Simulation summary

Au2ZnAt4 in I-42m, (101) surface, 17.1 Å film
functional: PBEsol
ionization potential (IP): 5.02 eV

Cs2IrCl4Br2(100) slab in I4/mmm, 7.4 Å film
functional: HSE12
remark: doubtful: this k-mesh is coarse for a metal
ionization potential (IP): 7.31 eV

ordered Cd0.5Zn0.5Se0.5Te0.5(010) slab in Cc, 17.2 Å film
functional: HISS
ionization potential (IP): 6.22 eV

ordered WSe0.5Te1.5 in Pmc21, 2D sheet, 1 layer
functional: TASK
remark: doubtful
ionization potential (IP): 4.48 eV

nickel diselenide, 2D sheet
functional: PBEsol
ionization potential (IP): 4.95 eV

BeCN2, (100) film, about 9 Å thick (on the ordered crystal's own axes)
functional: PBEsol
ionization potential (IP): 6.09 eV

KBiSeTe(11-20) slab in R3m, 8.7 Å film
functional: HSE06
ionization potential (IP): 4.93 eV

Sn2HfF8, sheet
functional: PBEsol
ionization potential (IP): 6.53 eV

SrAg2Te2 in C2/c, (001) surface, 10.1 Å film
functional: r²SCAN
ionization potential (IP): 4.95 eV

La2PdO2(101) slab in I4/mmm, 11.3 Å film
functional: r2SCAN+D3(BJ)-ATM
ionization potential (IP): 2.00 eV

RbTlZn2Sb2 in P-3m1, (11-20) surface, 6.8 Å film
functional: HSE06
ionization potential (IP): 3.95 eV

Ge2SeTe in R3m, sheet, 1 layer
functional: rev-vdW-DF2
remark: doubtful
ionization potential (IP): 4.25 eV

CsPdTe(010) slab in C2/m, 9.1 Å film
functional: LDA
ionization potential (IP): 4.19 eV

ordered Ga0.25Al0.75P0.5Sb0.5(010) slab in Cm, 4.1 Å film
functional: r²SCAN
ionization potential (IP): 5.66 eV

Mg2ZnO3(100) slab in Cmc21, 4.9 Å film
functional: HSEsol
ionization potential (IP): 6.20 eV

CsAgSe4(010) slab in P212121, 8.9 Å film
functional: PBEsol+D3(BJ)
remark: doubtful: the cell's symmetry or starting geometry may have kept it from a lower structure
ionization potential (IP): 4.03 eV